formula & space group & system & theory & remark & result \\
\hline
Ba2MnO3 & C2/c & - & r²SCAN+U & - & mass density 5.86 g/cc; formation energy with respect to competing phases -20 meV/atom \\
negatively charged NV center with a back carbon atom in cubic SiC strained by (−1.3%, −2%, 0%) & - & - & r²SCAN energies of spin-polarised determinants & - & energy of the spin-zero state above the triplet 0.12 eV \\
K$_3$AsSe$_4$ & R3c & H$_{i}$ & the study of a defect (r²SCAN+rVV10, against HSE06's band edges) & - & defect formation energy for a midgap Fermi level, minimized over the allowed atomic chemical potentials 1.38 eV \\
Al2O3: the α-Al2O3(0001) surface with 2 F, 2 O and 2 H added, structure 6412f1 & - & - & our DFT code (PBEsol) & - & E − E$_{initial}$ -0.05 eV \\
Ir$_4$Cd$_2$B$_3$ & P-3m1 & - & r²SCAN+rVV10 & - & mass density 13.81 g/cc; formation energy with respect to competing phases 174 meV/atom; atomization energy per atom 5.84 eV atom⁻¹; density of states at the Fermi level 0.58 per eV per atom \\
NdPtSi & I4$_1$md & - & r²SCAN & 4f moments left out & magnetic moment per atom 0.0 μB/atom \\
GeH2(OMe)2, 200 °C & - & - & B3LYP-D3(BJ) saddle energies with OrbMol vibrations in transition-state theory & - & log₁₀ of the selectivity S for oxide 1.30 \\
C15 ZrV2 & Fd-3m & - & r²SCAN & the magnetic order is undecided & maximum local moment m$_{max}$ 1.18 μB; net magnetization 0.00 T; Fermi-level spin polarization magnitude 0.0 %; E(lowest non-FM order) − E(FM) -35 meV per magnetic atom \\
BaIr$_6$B$_2$(001) slab & P4/mmm & - & GGA-PBE & - & surface energy γ 0.8 J/m^2 \\
SrLuY$_3$Si$_4$ & Pmmn & - & r²SCAN & - & mass density 4.80 g/cc; formation energy with respect to competing phases 69 meV/atom; atomization energy per atom 4.86 eV atom⁻¹; density of states at the Fermi level 0.58 per eV per atom \\
ThTe2 & Immm & no spin & r²SCAN+rVV10 & - & mass density 8.43 g/cc; atomization energy per atom 5.23 eV atom⁻¹; density of states at the Fermi level 0.215 per eV per atom \\
La2Co2GeSi & P4/nmm & no spin & r²SCAN & - & volume per atom 20 A^3/atom \\
NdPt$_2$Sn & P6$_3$/mmc & - & DFT-LDA & - & volume per atom 20 A^3/atom \\
Ba$_{12}$Ni$_7$(11-20) slab & R-3m & - & r²SCAN & perhaps lowered by a distortion & surface energy γ 0.3 J/m^2 \\
MoS2, doped with 10^20.65 cm⁻³ Nb, grown at 1100 °C with anion share 0.8 and 10^−3 bar of hydrogen, annealed at 775 °C & - & - & VASP (PBEsol with hybrid band edges) & hydrogen from H2 or its compound with the anion, whichever gives it the lower chemical potential & log10 of the hole concentration in cm⁻³ 20.65; acceptor transition level relative to the VBM 0.177 eV; common logarithm of the solubility per cubic centimeter 20.49; supersaturation expressed as a chemical potential difference 0.113 eV \\
Pt2Mo-type MoNi2 & Immm & - & r²SCAN & - & E$_f$ 0.0 eV atom⁻¹ \\
BaLaAu & P63/mmc & (10-12) surface & r²SCAN+rVV10 & - & work function φ 2.4 eV \\
wurtzite BP & P6$_3$mc & H$_{i}$ & r²SCAN, against HSE06's band edges & - & donor ionisation energy (E$_C$ − E$_D$) 0.97 eV; H$_i$ acceptor level above the VBM 0.74 eV; distance of the deepest charge transition level from the closer band edge 0.74 eV \\
Mn$_3$InC(100) slab & Pm-3m & - & RPBE & relaxed again to a volume 16% larger than its try's & energy of hydrogen adsorption with the revised Perdew–Burke–Ernzerhof (RPBE) functional -0.11 eV; ΔE$_{ads}$(CH$_3$) at the RPBE level 1.02 eV; energy of adsorption of H minus that of CH$_3$ using the Hammer–Hansen–Nørskov revised PBE (RPBE) functional -1.13 eV \\
Ce$_2$N$_2$Po(001) slab & C2/m & - & r²SCAN+rVV10 & - & surface energy γ 0.6 J/m^2 \\
Fe$_2$PdCuSb$_2$ & P4mm & - & r²SCAN & - & maximum local moment m$_{max}$ 2.92 μB; net magnetization 0.65 T; Fermi-level spin polarization magnitude 29 %; E(lowest non-FM order) − E(FM) 13 meV per magnetic atom \\
BiCdO$_2$Br & P2$_1$/m & - & r²SCAN+rVV10, averaged at 300 K & - & mean hole effective mass m$_h$* 1.80 mₑ \\
Rb$_2$Li$_4$O$_3$ & I4/mmm & - & r²SCAN+rVV10 & - & E$_f$ -1.7 eV atom⁻¹ \\
Mo3GaB3 & Cmcm & - & r²SCAN+rVV10 & - & mass density 8.57 g/cc; formation energy with respect to competing phases 21 meV/atom; atomization energy per atom 6.15 eV atom⁻¹; density of states at the Fermi level 0.33 per eV per atom \\
PbFCl-type LaSeF & P4/nmm & - & r²SCAN+rVV10 & - & volume per atom 20 A^3/atom \\
NiSi2 on Si, type B, 1/3 P in plane 0, doped to 2.5 × 10²⁰ cm⁻³ & - & - & our DFT code (LDA) & - & electron injection barrier 0.262 eV; W$_{sep}$ 2.73 J/m^2; depth of E$_F$ in the slab's own bands 0.00 eV; log10 specific contact resistivity, p-type -8.86 Ω cm² \\
NaAs$_4$O$_6$Br & R3m & - & vdW-DF3-opt2 & - & theoretical band gap 3.0 eV \\
RbAcSbH & P4/nmm & - & r²SCAN+rVV10 & - & theoretical band gap 0.0 eV \\
CsLaSe$_2$(0001) slab & R-3m & - & r²SCAN+rVV10 & - & surface energy γ 0.5 J/m^2 \\
Y$_3$Pd & Pnma & - & r²SCAN & - & volume per atom 28 A^3/atom \\
KLaSiSe$_4$ & P2$_1$ & - & r²SCAN+rVV10 & - & volume per atom 29 A^3/atom \\
Nb-doped WS$_2$ (10^20.7 cm⁻³) grown at 700 °C with an anion share of 0.7 & - & - & VASP (PBEsol) & - & log10 of the hole concentration in cm⁻³ 20.70; supersaturation expressed as a chemical potential difference 0.0595 eV \\